Calculated properties

Within HISS, N in an interstitial position (N_i) in ordered Hf0.5Zr0.5O2 (space group Pc) (N↑ − N↓ equivalent to 0 μB at q = +3 and 1 μB at q = +2, higher-lying local minimum at q = +3) (remark: the host also self-traps holes; such barriers missed their lab check, and real ones can be far lower) is found to have a classical hole-capture energy barrier from the crossing of the configuration-coordinate curves, initial charge +2 of 0.00 eV and a Marcus activation energy for hole capture by the defect in charge state +2 of 0.00 eV. Within DD-r²SCAN, In on the Hf site (In_Hf) in HfO2 (space group Pca2_1) (overall spin moment 1 μB when the defect charge is -2, 0 μB when it is -3) (remark: one charge is never the lowest (negative U); the same atoms are lower as another defect; such barriers missed their lab check, and real ones can be far lower) is found to have a classical activation energy for electron capture at charge -2, from the CC diagram of 0.02 eV and an activation barrier for capture of an electron at charge -2, Marcus model of 0.02 eV.